Relaxed structures from a DFT study of these cases:
- C on O's site with added H near the interface of amorphous HfO2 on amorphous InGaZn4O7
- C on O's site near the interface of amorphous HfO2 on amorphous InGaZn4O7

They can include metastable forms and reference structures, such as a clean host or a free molecule. Learned potentials proposed many of the starting structures, and made any amorphous part.

A periodic cell (CGa11HHf40In11O156Zn44, charge +5), relaxed in r2SCAN:
264
Lattice="11 0 0 0 11 0 0 0 26.5684" pbc="T T T"
O 4.46 8.566 0.056
O 0.007 7.087 0.508
O 3.014 6.439 0.588
In 1.546 2.477 0.805
O 6.872 8.955 0.837
O 9.794 9.477 0.795
Zn 0.237 10.761 1.003
Zn 7.4 7.094 1.064
O 6.251 5.529 1.257
Zn 2.891 8.357 1.266
Zn 5.974 1.77 1.362
O 1.373 4.449 1.411
O 5.224 10.965 1.439
O 1.906 9.924 1.513
In 8.083 10.52 1.499
Zn 4.493 5.987 1.866
O 10.931 1.538 1.979
Zn 3.392 0.029 2.099
Zn 10.278 7.959 2.123
O 7.872 1.447 2.236
O 2.687 1.818 2.443
Zn 5.655 9.217 2.413
O 5.434 3.224 2.504
O 8.975 4.118 2.577
Zn 6.994 4.309 2.599
Ga 9.38 2.356 2.707
O 8.525 7.287 2.733
O 4.372 7.858 2.703
Zn 1.601 5.248 3.092
O 7.144 9.988 3.531
O 3.529 5.521 3.61
O 0.232 6.537 3.643
Zn 1.054 1.813 3.682
In 3.798 3.199 3.682
O 10.35 9.212 3.872
O 4.087 10.584 3.947
In 9.121 5.7 3.988
Zn 5.874 0.274 4.349
O 1.785 3.538 4.297
Ga 3.801 7.256 4.337
Zn 8.309 8.681 4.328
O 10.04 1.921 4.473
O 7.149 4.918 4.49
Ga 0.501 8.01 4.735
O 2.313 8.381 4.691
Zn 10.213 10.98 4.67
O 5.077 2.116 5.054
O 1.338 0.367 5.219
Ga 2.832 10.136 5.15
Zn 6.411 3.446 5.443
Zn 0.986 4.664 5.616
O 8.291 7.264 5.665
O 10.042 5.005 5.772
O 4.968 7.354 5.779
Zn 6.639 6.229 5.887
Zn 9.637 3.103 6.071
O 9.096 10.521 6.174
O 6.183 10.897 6.333
O 0.108 8.013 6.536
O 7.843 2.532 6.694
O 2.161 5.753 6.693
Zn 5.472 9.06 6.722
Zn 4.724 1.27 6.767
Ga 1.212 1.472 6.753
O 3.61 9.865 6.807
Ga 7.823 0.633 6.868
O 5.639 4.737 6.873
O 0.519 3.138 6.959
Zn 4.07 5.842 7.063
In 9.562 6.585 7.234
Zn 10.452 9.74 7.376
O 2.885 1.323 7.532
Zn 1.69 7.418 7.776
O 0.102 0.578 7.953
Zn 1.336 4.532 8.169
O 8.023 5.514 8.271
In 6.761 3.666 8.409
O 6.47 8.321 8.376
Ga 2.815 10.567 8.386
O 5.316 2.07 8.479
O 0.079 6.006 8.649
O 3.555 7.037 8.634
O 7.786 0.44 8.703
O 1.591 9.199 8.702
O 9.716 8.695 8.88
Zn 3.495 2.387 9.273
O 2.755 4.14 9.359
Zn 4.731 8.442 9.353
In 7.884 9.477 9.367
O 4.361 10.34 9.479
Zn 5.938 0.61 9.582
Ga 0.356 1.194 9.677
In 7.067 6.406 9.857
O 2.102 0.734 9.966
O 5.691 4.725 10.011
O 10.936 3.009 10.09
In 3.846 5.684 10.218
In 0.297 9.24 10.32
O 7.366 2.814 10.398
Ga 10.559 5.8 10.425
O 10.227 0.118 10.691
Zn 8.38 1.177 10.702
O 5.414 7.282 10.777
C 0.361 3.982 10.856
O 8.763 5.583 11.085
H 9.217 7.887 11.056
O 7.142 10.696 11.087
O 4.119 1.934 11.201
O 8.269 8.101 11.173
O 0.107 7.364 11.253
Zn 5.645 3.228 11.382
In 3.459 10.797 11.424
Zn 8.502 3.765 11.715
O 1.244 3.879 11.723
O 1.739 9.614 11.972
Zn 2.5 2.41 12.202
O 3.345 6.399 12.158
O 4.872 9.534 12.198
Zn 1.818 7.629 12.269
Zn 8.038 9.575 12.446
O 8.988 2.015 12.499
Ga 4.912 7.715 12.573
Zn 10.302 0.595 12.688
Zn 8.281 6.564 12.763
O 1.005 1.384 13.042
O 5.016 4.004 13.094
Zn 5.842 10.91 13.226
O 6.457 6.931 13.419
O 9.69 9.928 13.541
O 8.046 4.327 13.632
Zn 3.355 5.027 13.596
O 3.856 0.595 13.691
Zn 1.756 10.73 13.789
O 6.452 1.744 13.864
O 2.693 3.131 14.062
Zn 6.223 5.055 14.149
O 1.36 7.456 14.083
O 7.044 9.6 14.088
Ga 8.175 2.46 14.202
O 9.43 6.835 14.266
O 4.289 7.912 14.365
Zn 10.704 8.359 14.375
Hf 4.646 2.4 14.603
Hf 0.778 2.529 14.884
O 10.708 4.317 14.872
Zn 0.831 5.8 15.024
O 9.625 1.803 15.23
O 2.297 9.679 15.296
O 2.796 5.603 15.383
Hf 6.165 7.896 15.445
Hf 8.593 10.046 15.411
Zn 4.03 10.558 15.4
Hf 8.992 5.278 15.462
O 1.02 0.77 15.62
O 6.961 5.912 15.837
Hf 2.77 7.706 15.767
O 4.931 4.008 15.877
O 7.925 3.529 16.12
O 7.942 8.433 16.231
O 10.423 9.343 16.183
O 7.598 0.524 16.297
O 4.737 1.276 16.292
O 5.484 9.684 16.256
O 0.858 7.125 16.494
O 1.682 3.233 16.628
O 4.715 7.163 16.82
Hf 3.213 4.505 17.104
Hf 1.204 10.392 17.073
Hf 8.82 1.953 17.302
O 9.556 5.873 17.313
Hf 6.515 4.565 17.425
Hf 5.92 0.212 17.567
O 2.622 8.855 17.58
Hf 10.38 7.713 17.682
O 10.396 0.738 17.942
O 2.156 0.757 18.095
O 10.163 3.311 18.175
O 2.85 6.105 18.271
Hf 0.963 2.271 18.438
O 4.811 4.165 18.389
O 7.574 3.162 18.54
Hf 4.068 7.875 18.578
O 7.739 0.549 18.734
O 0.201 9.438 18.704
O 7.393 5.802 18.768
O 8.751 8.634 18.777
O 4.992 9.825 18.813
O 2.325 3.733 19.067
O 5.26 1.493 19.178
Hf 9.106 4.771 19.272
O 0.464 7.017 19.354
Hf 9.443 10.496 19.55
O 5.616 7.394 19.818
Hf 4.203 3.158 20.076
Hf 1.801 5.565 20.066
Hf 7.657 7.679 20.177
O 0.798 1.917 20.425
O 2.919 7.526 20.436
Hf 1.132 8.742 20.399
O 2.506 10.243 20.43
Hf 4.466 10.898 20.436
Hf 7.262 1.961 20.45
O 10.922 4.618 20.557
O 9.152 1.198 20.681
O 9.016 6.372 20.734
O 8.573 3.664 20.839
O 5.902 3.441 21.029
O 10.958 10.332 21.037
O 3.457 1.568 21.137
O 3.519 4.872 21.109
O 8.449 9.502 21.153
O 6.287 0.366 21.282
Hf 10.271 2.687 21.528
Hf 4.774 7.386 21.703
Hf 1.703 0.613 21.797
O 4.742 9.443 21.851
O 10.959 7.948 22.032
O 6.788 7.974 22.092
O 1.405 5.916 22.205
Hf 10.183 5.855 22.371
O 5.747 5.863 22.612
O 7.562 2.279 22.658
Hf 6.618 10.003 22.733
Hf 9.926 9.817 22.816
O 10.934 1.137 22.86
O 1.735 3.209 22.864
Hf 6.602 4.049 22.915
O 1.736 9.639 22.893
O 10.327 3.925 23.145
Hf 2.978 4.626 23.091
O 8.297 5.487 23.288
O 3.54 7.234 23.285
Hf 1.513 7.64 23.469
O 8.336 10.84 23.503
O 4.658 3.455 23.564
O 2.442 0.941 23.712
O 8.852 8.257 23.751
Hf 7.16 7.033 24.066
O 5.758 0.468 24.162
O 10.941 6.647 24.435
O 6.035 8.791 24.438
Hf 0.599 2.412 24.459
Hf 7.778 1.479 24.607
O 10.88 9.582 24.643
Hf 4.129 1.849 24.8
O 2.457 5.658 24.78
O 7.305 3.6 24.898
Zn 9.227 4.096 24.887
Hf 1.921 10.389 24.934
O 9.6 2.031 24.991
O 5.641 6.055 25.2
O 2.195 8.374 25.255
Hf 3.97 7.119 25.388
O 2.472 2.868 25.525
Hf 9.881 8.06 25.612
O 3.706 -0.001 25.734
O 0.048 4.035 25.706
O 8.24 6.928 25.858
O 0.886 0.829 25.981
Hf 5.607 10.139 26.007
Zn 6.006 4.374 26.21
O 7.327 0.346 26.25
O 5.257 2.552 26.267
Hf 1.131 5.605 26.353

A periodic cell (CGa11HHf40In11O156Zn44, charge +5), relaxed in r2SCAN:
264
Lattice="11 0 0 0 11 0 0 0 26.5684" pbc="T T T"
O 4.453 8.55 0.099
O 0.027 7.064 0.5
O 3.022 6.413 0.598
In 1.51 2.441 0.831
O 9.791 9.444 0.791
O 6.853 8.932 0.858
Zn 7.366 7.06 1.036
Zn 0.24 10.72 1.013
O 6.231 5.489 1.271
Zn 2.865 8.317 1.275
Zn 5.939 1.75 1.395
O 1.375 4.418 1.418
In 8.08 10.49 1.493
O 5.202 10.942 1.462
O 1.879 9.87 1.589
Zn 4.47 5.939 1.892
O 10.892 1.495 1.999
Zn 10.266 7.912 2.106
Zn 3.372 10.983 2.133
O 7.828 1.41 2.236
Zn 5.633 9.185 2.429
O 2.643 1.76 2.469
O 5.379 3.19 2.544
O 8.941 4.06 2.577
Zn 6.952 4.256 2.614
Ga 9.339 2.298 2.73
O 8.505 7.243 2.69
O 4.356 7.818 2.718
Zn 1.552 5.22 3.101
O 7.127 9.972 3.534
O 3.475 5.492 3.631
O 0.193 6.534 3.606
Zn 0.999 1.734 3.704
In 3.732 3.157 3.704
O 10.291 9.201 3.888
In 9.066 5.658 3.957
O 4.077 10.524 3.98
O 1.711 3.486 4.29
Ga 3.75 7.236 4.34
Zn 8.261 8.614 4.26
Zn 5.857 0.251 4.366
O 9.961 1.83 4.506
O 7.112 4.828 4.511
Ga 0.469 7.997 4.707
O 2.283 8.377 4.732
Zn 10.101 10.905 4.793
O 4.984 2.053 5.085
Ga 2.8 10.129 5.181
O 1.315 0.358 5.272
Zn 6.323 3.378 5.467
Zn 0.945 4.614 5.618
O 8.214 7.199 5.572
O 9.992 4.952 5.729
O 4.906 7.346 5.782
Zn 6.559 6.181 5.861
Zn 9.574 3.061 6.066
O 6.192 10.872 6.345
O 9.088 10.404 6.376
O 0.071 7.942 6.492
O 7.812 2.483 6.736
O 2.086 5.697 6.693
Zn 5.424 9.053 6.681
Zn 4.615 1.143 6.771
Ga 1.15 1.47 6.79
O 5.545 4.715 6.841
Ga 7.81 0.598 6.948
O 3.6 10.013 6.859
O 0.441 3.129 6.974
Zn 3.98 5.819 7.052
In 9.478 6.533 7.132
Zn 10.588 9.624 7.491
O 2.774 1.353 7.694
Zn 1.571 7.352 7.793
O 10.964 0.614 7.938
Zn 1.2 4.515 8.209
O 7.901 5.573 8.231
O 6.344 8.336 8.324
O 5.302 2.098 8.384
In 6.73 3.733 8.394
Ga 2.692 10.58 8.486
O 3.421 7.067 8.588
O 1.36 9.239 8.636
O 0.028 6.01 8.658
O 9.566 8.198 8.727
O 7.716 0.355 8.81
Zn 3.539 2.521 9.195
In 7.948 9.371 9.16
O 2.662 4.175 9.342
Zn 4.616 8.45 9.29
Zn 5.797 0.65 9.514
Ga 0.197 1.234 9.639
O 4.226 10.323 9.571
In 6.955 6.506 9.85
O 5.587 4.776 9.953
Ga 10.113 6.865 10.02
O 1.819 0.483 10.111
O 10.889 3.031 10.07
In 3.728 5.714 10.19
O 7.395 3.019 10.384
In 0.651 9.653 10.638
O 10.062 0.158 10.677
O 5.211 7.277 10.738
Zn 8.209 1.272 10.793
C 0.269 3.861 10.982
O 8.811 5.866 10.991
O 7.919 8.278 10.951
O 4.011 2.009 11.089
H 10.605 4.728 11.073
O 6.557 0.327 11.246
O 0.202 7.714 11.202
Zn 5.582 3.301 11.332
In 3.773 10.826 11.64
O 1.248 3.83 11.718
Zn 8.497 4.008 11.667
Zn 6.965 9.478 12.05
Zn 2.48 2.328 12.231
O 3.276 6.329 12.171
O 2.098 9.606 12.171
Zn 1.806 7.598 12.321
O 5.066 9.396 12.415
O 9.012 2.201 12.462
Zn 8.444 7.063 12.595
Ga 4.832 7.579 12.582
Zn 10.161 0.674 12.677
O 0.981 1.398 13.073
O 5.041 4.12 13.079
Zn 6.256 0.573 13.208
O 6.557 7.087 13.355
O 7.77 10.434 13.533
O 4.244 0.744 13.573
O 8.199 4.489 13.587
Zn 3.355 5.039 13.648
O 10.421 10.056 13.728
Zn 6.389 5.159 13.95
Zn 1.369 10.56 13.885
O 6.59 2.213 14.123
O 2.735 3.135 14.072
O 9.547 6.855 14.131
O 1.442 7.383 14.137
Ga 8.367 2.677 14.233
O 4.311 7.686 14.398
Zn 10.786 8.28 14.544
Hf 4.699 2.541 14.696
Hf 0.835 2.511 14.9
O 10.727 4.291 14.918
Zn 0.909 5.721 15.085
O 9.704 1.756 15.207
Hf 8.834 10.261 15.202
Zn 4.112 10.578 15.153
O 2.406 9.68 15.302
Hf 9.053 5.405 15.422
Hf 6.14 7.836 15.449
O 2.842 5.571 15.462
O 7.969 8.586 15.649
O 1.113 0.777 15.681
O 6.999 5.924 15.801
Hf 2.79 7.695 15.81
O 4.965 4.068 15.98
O 8.091 3.61 16.121
O 5.559 9.709 16.064
O 7.677 0.536 16.286
O 4.754 1.27 16.27
O 10.494 9.333 16.298
O 0.898 7.082 16.517
O 1.738 3.233 16.664
O 4.768 7.189 16.89
Hf 1.288 10.397 17.12
Hf 3.251 4.513 17.186
Hf 8.862 1.964 17.3
O 9.578 5.945 17.311
Hf 6.566 4.579 17.411
Hf 5.973 0.197 17.47
O 2.626 8.834 17.626
Hf 10.468 7.733 17.745
O 10.449 0.768 17.949
O 2.211 0.765 18.167
O 10.204 3.331 18.207
O 2.879 6.121 18.323
O 4.878 4.204 18.45
Hf 1.001 2.278 18.452
O 7.596 3.157 18.513
Hf 4.086 7.88 18.63
O 7.777 0.551 18.72
O 8.734 8.621 18.67
O 5.036 9.822 18.729
O 7.425 5.813 18.758
O 0.242 9.46 18.767
O 5.303 1.495 19.149
O 2.365 3.74 19.109
Hf 9.139 4.782 19.272
O 0.519 7.031 19.41
Hf 9.477 10.49 19.524
O 5.654 7.408 19.841
Hf 4.25 3.158 20.089
Hf 1.835 5.564 20.113
Hf 7.698 7.698 20.161
O 0.829 1.935 20.448
Hf 7.291 1.94 20.422
O 2.548 10.245 20.42
Hf 4.497 10.908 20.366
O 2.96 7.524 20.486
Hf 1.178 8.754 20.458
O 10.94 4.632 20.581
O 9.175 1.172 20.68
O 9.034 6.376 20.747
O 8.59 3.652 20.817
O 3.499 1.554 21.133
O 5.938 3.408 21.058
O 3.572 4.879 21.131
O 8.572 9.432 21.078
O 0.005 10.348 21.07
O 6.313 0.342 21.256
Hf 10.278 2.673 21.529
Hf 4.814 7.387 21.72
Hf 1.735 0.613 21.794
O 4.727 9.453 21.823
O 10.99 7.936 22.059
O 6.811 8.029 22.108
O 1.437 5.906 22.227
Hf 10.21 5.848 22.383
O 5.82 5.865 22.612
O 7.614 2.261 22.666
Hf 9.912 9.785 22.792
Hf 6.506 10.044 22.79
O 10.964 1.151 22.865
O 1.798 3.221 22.906
Hf 6.639 4.023 22.93
O 1.804 9.611 22.883
O 10.363 3.906 23.148
Hf 3.035 4.641 23.109
O 8.33 5.453 23.322
O 3.577 7.196 23.3
Hf 1.545 7.626 23.486
O 8.306 10.789 23.475
O 4.696 3.453 23.6
O 2.449 0.939 23.722
O 8.889 8.203 23.738
Hf 7.178 7.027 24.043
O 5.734 0.458 24.17
O 10.973 6.62 24.445
Hf 0.626 2.408 24.457
O 5.987 8.759 24.466
Hf 7.817 1.449 24.608
O 10.899 9.557 24.618
Hf 4.117 1.854 24.831
O 2.487 5.649 24.802
O 7.321 3.555 24.916
Zn 9.241 4.08 24.882
Hf 1.924 10.376 24.921
O 9.625 1.997 24.993
O 5.665 6.033 25.204
O 2.225 8.37 25.265
Hf 4.003 7.108 25.406
O 2.473 2.849 25.57
Hf 9.901 8.036 25.603
O 0.049 4.013 25.715
O 3.7 10.988 25.749
O 8.243 6.935 25.854
O 0.892 0.798 25.998
Hf 5.588 10.12 26.043
O 7.331 0.301 26.235
Zn 6.014 4.349 26.207
O 5.257 2.532 26.297
Hf 1.148 5.576 26.355

A periodic cell (CGa11HHf40In11O156Zn44, charge +5), relaxed in r2SCAN:
264
Lattice="11 0 0 0 11 0 0 0 26.5684" pbc="T T T"
O 4.384 8.559 0.158
O 0.008 7.088 0.511
O 2.988 6.413 0.563
O 9.742 9.457 0.816
In 1.531 2.398 0.906
O 6.783 8.944 0.905
Zn 0.214 10.714 1.029
Zn 7.332 7.061 1.051
O 6.167 5.5 1.315
Zn 2.776 8.293 1.295
O 1.335 4.402 1.394
Zn 5.862 1.71 1.478
In 8.026 10.468 1.536
O 5.099 10.9 1.645
O 1.778 9.813 1.723
Zn 4.38 5.921 1.889
O 10.857 1.48 2.023
Zn 10.204 7.885 2.124
O 7.762 1.34 2.332
Zn 3.275 10.857 2.373
O 2.621 1.686 2.541
Zn 5.59 9.062 2.474
O 8.866 3.995 2.577
Zn 6.893 4.238 2.633
O 5.363 3.134 2.668
O 8.449 7.182 2.707
Ga 9.285 2.239 2.77
O 4.246 7.772 2.751
Zn 1.481 5.139 3.111
O 3.424 5.393 3.614
O 7.01 9.86 3.634
Zn 0.939 1.639 3.746
O 0.092 6.385 3.676
In 3.681 3.113 3.767
O 10.224 9.056 3.931
In 8.986 5.573 3.978
O 1.647 3.417 4.279
Zn 8.206 8.525 4.322
O 3.892 10.371 4.27
Zn 5.704 0.113 4.402
Ga 3.735 7.098 4.381
O 9.879 1.708 4.526
O 7.07 4.672 4.587
Ga 0.349 7.84 4.782
O 2.186 8.124 4.791
Zn 10.049 10.779 4.854
O 4.929 1.891 5.103
O 1.153 0.17 5.228
Zn 6.332 3.149 5.405
Ga 2.581 9.879 5.388
Zn 0.841 4.502 5.621
O 8.12 7.064 5.59
O 9.894 4.78 5.724
O 4.99 7.238 5.707
Zn 6.445 5.897 6.003
Zn 9.482 2.888 6.108
O 8.926 10.144 6.318
Zn 5.842 8.768 6.431
O 6.001 10.69 6.428
O 0.04 7.819 6.621
O 2.009 5.576 6.71
Zn 4.572 1.12 6.837
Ga 1.067 1.263 6.761
O 7.71 2.217 6.797
O 0.407 2.94 6.87
O 5.321 4.328 6.857
Ga 7.698 0.318 6.985
In 9.382 6.362 7.114
O 2.699 9.267 7.174
Zn 1.986 7.413 7.339
O 2.736 0.963 7.532
Zn 3.708 5.079 7.487
Zn 10.341 9.402 7.638
O 10.791 0.43 7.818
O 7.628 5.254 7.907
Zn 1.002 4.297 8.215
O 6.37 8.15 8.189
In 6.528 3.429 8.394
O 5.154 1.819 8.602
O 10.573 5.489 8.642
Ga 2.474 10.367 8.68
O 7.614 0.028 8.833
O 3.414 6.856 8.821
O 9.274 7.915 8.828
O 2.743 4.071 9.015
Zn 4.626 8.305 9.13
Zn 3.274 2.255 9.33
O 0.759 9.594 9.344
In 6.741 6.254 9.452
Ga 0.203 0.605 9.586
O 4.081 10.109 9.647
Zn 5.68 0.301 9.668
O 0.162 2.719 9.716
In 7.721 9.107 9.668
O 1.997 0.779 10.043
Ga 10.013 6.568 9.981
O 5.369 4.783 10.059
Zn 8.129 1.17 10.425
O 7.314 2.908 10.437
In 3.334 5.542 10.485
C 10.875 3.505 10.638
H 0.329 4.497 10.632
O 6.207 7.888 10.633
O 9.914 0.365 10.867
O 8.437 5.944 10.86
O 0.268 6.968 11.245
O 3.934 2.096 11.255
In 0.104 9.054 11.302
O 6.785 10.931 11.3
Zn 5.52 3.271 11.458
O 8.953 8.8 11.466
O 10.106 3.244 11.619
Zn 8.274 4.153 11.616
In 3.334 0.029 11.664
O 2.144 4.715 12.046
O 3.858 6.775 12.189
Ga 5.365 7.825 12.236
O 1.731 9.81 12.339
Zn 2.49 2.818 12.399
O 4.575 9.452 12.435
Zn 10.333 1.401 12.468
Zn 8.411 7.175 12.488
Zn 8.262 10.263 12.505
Zn 0.741 5.906 12.952
O 5.008 4.115 13.169
Zn 2.988 8.42 13.24
Zn 5.814 10.955 13.205
O 1 1.659 13.285
O 6.602 7.091 13.395
O 8.092 4.071 13.521
O 8.889 0.847 13.567
Zn 3.42 5.29 13.59
O 3.958 0.65 13.678
O 6.353 1.866 13.735
O 9.725 6.593 13.746
Zn 6.401 5.072 13.985
O 10.292 9.758 13.95
Zn 1.046 10.762 13.96
O 1.604 7.37 14.07
O 7.125 9.717 14.127
O 2.815 3.126 14.321
Ga 8.025 2.286 14.366
O 0.266 4.608 14.435
Zn 10.817 8.009 14.572
Hf 4.68 2.453 14.707
O 4.234 8.458 15.02
Hf 0.913 2.844 15.073
Hf 9.368 5.133 15.13
Hf 8.814 10.287 15.274
Zn 3.917 10.434 15.332
O 9.429 3.055 15.44
O 3.246 5.785 15.441
Hf 6.57 7.949 15.37
O 7.343 5.767 15.537
O 1.991 10.152 15.48
O 8.511 8.269 15.841
O 7.835 1.01 16.071
O 0.107 1.245 16.088
O 5.183 3.91 16.053
Hf 2.523 7.586 16.099
O 4.822 1.038 16.207
O 0.563 8.159 16.427
O 1.977 3.262 16.743
O 6.21 9.569 16.734
O 9.732 5.929 16.906
O 5.614 6.968 16.927
O 9.832 10.09 16.958
Hf 3.388 4.646 17.096
Hf 0.915 10.54 17.166
Hf 9.268 2.072 17.337
Hf 6.615 5.107 17.413
Hf 6.209 0.535 17.539
Hf 9.94 7.889 17.591
O 3.145 8.866 17.577
O 7.938 3.637 17.673
O 2.501 6.271 17.868
O 2.19 0.758 18.034
O 10.562 3.521 18.056
Hf 4.986 8.501 18.077
O 10.599 0.976 18.533
O 4.951 4.636 18.5
Hf 1.207 2.371 18.562
O 7.953 0.906 18.682
O 7.774 6.158 18.735
O 8.537 8.784 18.809
O 0.233 9.317 18.847
O 5.323 10.308 18.901
O 2.477 3.949 19.146
Hf 9.506 5.031 19.087
O 10.983 6.646 19.061
O 5.484 1.837 19.199
Hf 9.477 10.573 19.589
O 5.659 7.623 19.777
Hf 1.698 5.757 19.941
Hf 4.369 3.492 20.103
O 8.731 3.522 20.277
Hf 7.719 7.733 20.346
Hf 4.478 0.173 20.466
O 2.671 7.538 20.539
O 2.535 10.54 20.488
Hf 7.292 2.047 20.572
O 0.837 2.142 20.555
Hf 1.252 9.016 20.557
O 10.958 4.686 20.656
O 9.051 1.072 20.973
O 8.944 6.333 20.977
O 3.509 1.876 21.079
O 6.051 3.645 21.123
O 0.013 10.536 21.112
O 3.592 5.13 21.165
O 8.652 9.427 21.164
O 6.222 0.541 21.445
Hf 10.176 2.742 21.525
Hf 4.668 7.4 21.589
O 4.646 9.551 21.75
Hf 1.72 0.877 21.881
O 0.018 8.036 22.01
O 6.697 8.17 22.167
O 1.365 5.924 22.266
Hf 10.208 5.911 22.473
O 5.826 5.993 22.525
O 7.698 2.526 22.683
Hf 9.846 9.944 22.794
O 1.716 3.178 22.947
O 1.8 9.686 22.869
Hf 6.306 10.115 22.896
O 10.929 1.198 22.967
O 10.255 3.944 23.141
Hf 6.518 4.172 23.081
Hf 2.89 4.676 23.067
O 3.588 7.319 23.287
Hf 1.542 7.697 23.442
O 8.249 5.482 23.514
O 8.161 10.843 23.509
O 2.558 0.959 23.741
O 4.591 3.54 23.655
O 8.872 8.263 23.738
Hf 7.135 7.147 24.044
O 5.631 0.575 24.261
O 10.963 6.705 24.442
Hf 0.488 2.482 24.55
O 5.874 8.845 24.563
O 10.865 9.634 24.624
Hf 7.734 1.491 24.665
O 2.462 5.711 24.764
Hf 4.04 1.944 24.921
Zn 9.101 4.171 24.906
Hf 1.887 10.425 24.897
O 7.19 3.533 25.022
O 9.525 2.041 25.088
O 5.637 6.04 25.153
O 2.208 8.436 25.25
Hf 3.98 7.162 25.384
O 2.344 2.926 25.609
Hf 9.885 8.097 25.598
O 10.911 4.133 25.685
O 3.614 0.058 25.864
O 8.188 7.066 25.876
O 0.844 0.831 26.015
Hf 5.469 10.177 26.165
O 7.218 0.373 26.319
Zn 5.917 4.379 26.276
Hf 1.117 5.595 26.346
O 5.104 2.594 26.454
